Simulation summary

formula, symmetry, functional, remark, result
tetragonal Ni5MnP, No. 123, r2SCAN, -, elastic constant (C11) 282 GPa; elastic constant (C12) 163 GPa; elastic constant (C13) 142 GPa; elastic constant (C33) 284 GPa; elastic constant (C44) 101 GPa; elastic constant (C66) 119 GPa
orthorhombic CoHfB4, No. 55, r2SCAN, -, elastic constant (C44) 147 GPa; elastic constant (C55) 153 GPa; elastic constant (C66) 231 GPa
Mn3TeO8, Cmc21, r2SCAN+U, -, elastic constant (C44) 57.0 GPa; elastic constant (C55) 66.2 GPa; elastic constant (C66) 63.1 GPa
columbite-type V2NiO6, -, r2SCAN+U, -, elastic constant (C44) 83.7 GPa; elastic constant (C55) 115 GPa; elastic constant (C66) 46.3 GPa
orthorhombic RhPtBa2N2, No. 47, r2SCAN, -, elastic constant (C44) 33.1 GPa; elastic constant (C55) 28.5 GPa; elastic constant (C66) 23.0 GPa
orthorhombic Al4NiSc, No. 63, r2SCAN, -, elastic constant (C44) 60.5 GPa; elastic constant (C55) 86.6 GPa; elastic constant (C66) 74.4 GPa
Chevrel-phase Mo6PrSe8, -, r2SCAN, -, elastic constant (C15) -0.8 GPa
orthorhombic ZnPd3Sr3, No. 63, r2SCAN, -, elastic constant (C44) 26.3 GPa; elastic constant (C55) 23.7 GPa; elastic constant (C66) 24.0 GPa
tetragonal Th3Ge2, No. 127, r2SCAN, -, elastic constant (C11) 149 GPa; elastic constant (C12) 46.4 GPa; elastic constant (C13) 63.6 GPa; elastic constant (C33) 134 GPa; elastic constant (C44) 61.4 GPa; elastic constant (C66) 34.0 GPa
Ir2O2F3, C2/c, r2SCAN, -, elastic constant (C46) -18.8 GPa
monoclinic Ti6CO2N3, No. 12, r2SCAN, -, elastic constant (C11) 467 GPa; elastic constant (C12) 161 GPa; elastic constant (C13) 158 GPa; elastic constant (C22) 451 GPa; elastic constant (C23) 165 GPa; elastic constant (C33) 457 GPa
pyrochlore Sn2Nd2O7, -, r2SCAN, -, elastic constant (C11) 303 GPa; elastic constant (C12) 120 GPa; elastic constant (C44) 96.6 GPa
tetragonal Ga5CuTe8, No. 111, r2SCAN+rVV10, -, elastic constant (C11) 58.7 GPa; elastic constant (C12) 32.4 GPa; elastic constant (C13) 27.6 GPa; elastic constant (C33) 58.6 GPa; elastic constant (C44) 29.2 GPa; elastic constant (C66) 34.7 GPa
orthorhombic TiBaSe3, No. 20, r2SCAN+rVV10, elastically unstable, elastic constant (C11) 80.3 GPa; elastic constant (C12) 32.3 GPa; elastic constant (C13) 20.1 GPa; elastic constant (C22) 84.6 GPa; elastic constant (C23) 19.7 GPa; elastic constant (C33) 106 GPa
CoCr(PO4)2, P21/m, r2SCAN+U, -, elastic constant (C46) 3.6 GPa
triclinic BaFeC2O6, No. 2, r2SCAN+U, -, elastic constant (C44) 18.0 GPa; elastic constant (C55) 19.4 GPa; elastic constant (C66) 45.4 GPa; elastic constant (C14) 13.7 GPa; elastic constant (C15) 6.9 GPa; elastic constant (C16) 2.3 GPa